amorphous In-Ga-Zn-O (In:Ga:Zn = 4:1:1), O atom (bonded to 2 In and 1 Ga; 3.35 Å from the defect) at an O vacancy (charge 0; the missing O was bonded to 4 In; nearest metals In at 1.6 Å, In at 1.9 Å, In at 2.0 Å, In at 2.7 Å and In at 3.6 Å) by r²SCAN (remark: not checked against measurements; a learned potential made the glass; with the core hole its sign may differ) → initial-state O 1s core-level shift (CLS) from the mean O binding energy in the defect-free film 0.16 eV, initial-state contribution to the O 1s binding energy shift, referenced to the same atom with no defect present -0.05 eV